{"formula": "InGaZnO₄ in a low-density amorphous state at 4.75 g/cm³", "case": "O atom (neighbours Zn at 1.89 Å (which has 4 O), In at 2.07 Å (5 O), In at 2.23 Å (5 O)), quenched sample no. 6, free of defects", "xc": "r²SCAN ΔSCF", "remark": "not checked against measurements; a learned potential made the glass", "O 1s core-level binding energy shift relative to the O average in the defect-free film [eV]": -0.69}
{"formula": "quartz (SiO₂)", "sg": "No. 154", "case": "Hf_Si, charge 0, atom: O with 1 Si at 1.61 Å and 1 Hf at 1.92 Å, 1.9 Å from the defect", "xc": "HSE06 ΔSCF on r²SCAN geometries", "remark": "such values missed their lab check; r2SCAN's shift here is over 25% off that measured for like bonds", "binding-energy shift of the O 1s photoemission peak from its position in the defect-free material [eV]": -0.93}
{"formula": "amorphous In-Zn oxide (In:Zn = 5:1)", "case": "hydroxyl's O at interstitial H (charge +1)", "xc": "HSE06 ΔSCF on r²SCAN geometries", "remark": "a learned potential made the glass; without the cell's charged background, about 0.2 eV higher per unit of positive charge", "mean O 1s core-level binding-energy shift over 8 sites (relative to the O mean in the defect-free film) [eV]": 1.68, "O 1s chemical shift with respect to the average O 1s binding energy in the defect-free film, lowest of 8 sites [eV]": 1.18, "highest O 1s core-level shift among 8 sites, relative to the mean O 1s binding energy of the defect-free film [eV]": 2.26}
{"formula": "In-Ga-Zn oxide (amorphous, 3:1:2 metal atomic ratio)", "case": "O atom (neighbours Zn at 1.98 Å (which has 4 O), Ga at 2.01 Å (5 O), In at 2.14 Å (5 O), In at 2.37 Å (4 O); 2.31 Å from the defect) at an O vacancy holding one H (charge -1; as H on metal; the missing O was bonded to 2 In and 2 Zn; nearest metals In at 1.3 Å, In at 1.7 Å, In at 2.8 Å, Zn at 3.8 Å and Ga at 3.8 Å)", "xc": "HSE06 ΔSCF on r²SCAN geometries", "remark": "not checked against measurements; a learned potential made the glass; metals trap two of the electrons, and in HSE06 such forms are almost never as stable as charge +1; without the cell's charged background, about 0.2 eV higher per unit of positive charge", "O 1s core-level binding energy shift relative to the O average in the defect-free film [eV]": -0.90}
{"formula": "monoclinic HfO2", "sg": "P21/c", "case": "Sn on Hf's site next to a vacancy of O, charge 0, on the O site with 3 Hf at 2.04 to 2.14 Å, atom: O with 3 Hf at 2.14 to 2.24 Å and 1 Sn at 2.38 Å, 2.4 Å from the defect", "xc": "PBEsol ΔSCF on r²SCAN geometries", "remark": "such values missed their lab check", "O 1s XPS chemical shift vs. the equivalent site in the defect-free crystal [eV]": -0.45, "O 1s core-level binding energy shift relative to the average over O sites in the perfect crystal [eV]": -0.21}
{"formula": "In-Ga-Zn oxide (amorphous, 5:1:3 metal atomic ratio)", "case": "O atom (of a hydroxyl; neighbours Zn at 2.04 Å (which has 4 O), In at 2.17 Å (5 O), In at 2.25 Å (6 O); H at 1.006 Å; 1.01 Å from the defect) at interstitial H (charge -1; as a hydroxyl; nearest metals Zn at 2.7 Å, In at 2.8 Å, In at 2.8 Å, In at 2.8 Å and Zn at 2.9 Å)", "xc": "r²SCAN ΔSCF", "remark": "a learned potential made the glass; it may ionize in a larger cell; metals trap two of the electrons, and in HSE06 such forms are almost never as stable as charge +1; includes a lasting rearrangement of the glass; without the cell's charged background, about 0.2 eV higher per unit of positive charge", "O 1s core-level binding energy shift relative to the O average in the defect-free film [eV]": 1.14}
{"formula": "alpha-Al₂O₃", "case": "Cl_O–Cl_O pair, charge +2, atom: O with 3 Al at 1.78 to 1.90 Å, 2.2 Å from the defect", "xc": "HSE06 ΔSCF on r²SCAN geometries", "remark": "such values missed their lab check", "binding-energy shift of the O 1s photoemission peak from its position in the defect-free material [eV]": -0.43}
{"formula": "SiO₂/Si₀.₇₅Ge₀.₂₅(001) system with the in-plane lattice parameter fixed to that of Si", "case": "O atom (bonded to 2 Si at 1.60 to 1.61 Å with an angle of 146°; 3.8 Å from the defect's centre; 5.6 Å into the amorphous SiO2 from the interface) at interstitial H (charge -1; 4.3 Å into the amorphous SiO2 from the interface) in a stack", "xc": "HSE06 ΔSCF", "remark": "atoms' shifts narrowly missed their lab check; one small model of the interface; the alloy is an ordered stand-in", "oxygen 1s binding energy minus its average over the interior of the amorphous SiO₂ lacking the defect [eV]": -0.55}